First-principles data

At the PET-OMat-S (machine-learned potential) level, MoRuIrO6 in P3m1 (remark: without LO-TO splitting) shows a highest phonon wavenumber at q = 0 (without LO–TO splitting) of 595 cm⁻¹.

According to PET-OMAD-S (machine-learned potential), ZrNb5C4 in P3m1 (remark: without LO-TO splitting) has a highest phonon wavenumber at q = 0 (without LO–TO splitting) of 641 cm⁻¹.

According to CHGNet 0.3.0 (machine-learned potential), Ni2SrBa3P2O12 in P-4m2 (remark: without LO-TO splitting) has a highest phonon wavenumber at q = 0 (without LO–TO splitting) of 695 cm⁻¹.

At the PET-OMat-S (machine-learned potential) level, Ni2CaSb2 in P4/nmm (remark: without LO-TO splitting) shows a highest phonon wavenumber at q = 0 (without LO–TO splitting) of 225 cm⁻¹.

At the DFT (PBEsol) level, Na3BrI2 in Imm2 (remark: without LO-TO splitting) shows a highest phonon wavenumber at q = 0 (without LO–TO splitting) of 169 cm⁻¹.

At the PET-MAD-S 1.6 (machine-learned potential) level, AuSc2Ge3 in P3m1 (remark: without LO-TO splitting) shows a highest phonon wavenumber at q = 0 (without LO–TO splitting) of 245 cm⁻¹.

According to DFT (PBEsol), CdHgMgS3 in P3m1 (in the unit cell of MgHgZnS3) (remark: without LO-TO splitting) has a highest phonon wavenumber at q = 0 (without LO–TO splitting) of 390 cm⁻¹.

At the MACE-MPA-0 (machine-learned potential) level, Pt3LuGe in P4mm (remark: without LO-TO splitting) shows a highest phonon wavenumber at q = 0 (without LO–TO splitting) of 286 cm⁻¹.